Computed values

formula & space group & method & 300 K mean free path of conduction electrons [nm] \\
\hline
SrBaNa3N & P3m1, #156 & phonons alone in PBEsol, at 300 K & 15.8 \\
CuScGe & P4/nmm, #129 & phonons alone in PBEsol, at 300 K & 11.3 \\
AlYC & Cmcm, #63 & phonons alone in r2SCAN, at 300 K & 20.1 \\
NbZrB4 & P6/mmm, #191 & phonons alone in PBEsol, at 300 K & 16.6 \\
InZnTi4C2 & P-6m2, #187 & phonons alone in PBEsol, at 300 K & 6.8 \\
Ga5CoY & P4/mmm, #123 & phonons alone in PBEsol, at 300 K & 12.5 \\
BeNiLiSi & F-43m, #216 & phonons alone in PBEsol, at 300 K & 12.1 \\
SnAl3Li2 & P4/mmm, #123 & phonons alone in PBEsol, at 300 K & 10.3 \\
Pd2MgLi & P4/mmm, #123 & phonons alone in PBEsol, at 300 K & 47.1 \\
BiThPo & I4/mmm, #139 & phonons alone in PBEsol, at 300 K & 8.1 \\
Al4Ni2Li & P4/mmm, #123 & phonons alone in PBEsol, at 300 K & 15.5 \\
Ta2N & P-3m1 & phonons alone in PBEsol, at 300 K & 7.3 \\
AlB2-type Ga2Ba & - & phonons alone in PBEsol, at 300 K & 2.8 \\
AlZnLi4 & P3m1, #156 & phonons alone in PBEsol, at 300 K & 9.2 \\
CeMg2Si2-type Pd2BaAs2 & - & phonons alone in PBEsol, at 300 K & 6.1 \\
OsPtO4 & Cmmm, #65 & phonons alone in PBEsol, at 300 K & 2.2 \\